Within LDA, trigonal magnesium zinc oxide MgZn2O3 (space group P3m1, No. 156) (P3m1 configuration, 17% heteroatomic pairs) is found to have a ΔE_f of -2.00 eV atom⁻¹.